indium monoantimonide (InSb) (Cmcm), +3.6% biaxial strain in the (010) plane
functional: r2SCAN
strain normal to the (010) plane: -1.867 %

V2Ni (Fmmm), +1% biaxial strain in the (010) plane
functional: r2SCAN
strain normal to the (010) plane: -1.189 %

cupric molybdate-III (P-1), -3% biaxial strain in the (010) plane
functional: r2SCAN
remark: not the ground state
strain normal to the (010) plane: 2.727 %